Calculated properties

[Au(C2H3O2)(OH)(H2O)2]⁺ dissolved in water, square planar, singlet, ligand bound by 1 carboxyl O; ligand, in any protonation state: acetate | ωB97M-V/SMD//B3LYP-D4 with no outer waters | Au IAO atomic charge: 1.50 e | IAO-based charge of coordinated acetate: -0.44 e | IAO fragment charge of the hydroxido ligand: -0.45 e | average IAO charge per water ligand: 0.19 e | most positive H atomic charge (IAO): 0.468 e